We ran PBE0-D3(BJ)//ωB97X-D3(BJ) on gaseous Mo(CO)2⁺ (sextet, cation of: dicarbonylmolybdenum) (remark: the doublet is spin-contaminated, so the true gap may differ much) and found that its ΔE_elec (doublet − sextet) is 0.53 eV.